Computed values

| Formula | System | Method | Result |
|---|---|---|---|
| beta-gallium oxide | carbon dopant on an oxygen site complexed with an interstitial lithium atom, -1 charge state, on the oxygen site with 4 gallium neighbors between 1.87 and 2.07 Å | r²SCAN | mean QTAIM charge q(Ga) of 2 atoms 3.5 Å from the centre of the defect 1.88 e; Bader charge of one O atom 3.8 Å from the defect center -1.31 e; mean QTAIM charge q(O) of 2 atoms 3.9 Å from the centre of the defect -1.31 e |
| α-gallium nitride | scandium dopant on a gallium site complexed with a scandium dopant on a gallium site, charge state 0 | r²SCAN | Bader charge of one Ga atom 4.0 Å from the defect center 1.60 e; mean QTAIM charge q(Ga) of 2 atoms 4.2 Å from the centre of the defect 1.61 e; Bader charge of one N atom 4.5 Å from the defect center -1.63 e; mean QTAIM charge q(Ga) of 2 atoms 4.6 Å from the centre of the defect 1.61 e |
| cubic gallium arsenide | iridium dopant on a gallium site, charge +2, atom: Ga with 4 As at 2.44 to 2.52 Å, 4.0 Å from the defect | r²SCAN | QTAIM atomic charge of Ga in the ground state 0.65 e; Bader charge difference Δq of Ga (defective minus pristine crystal) -0.02 e |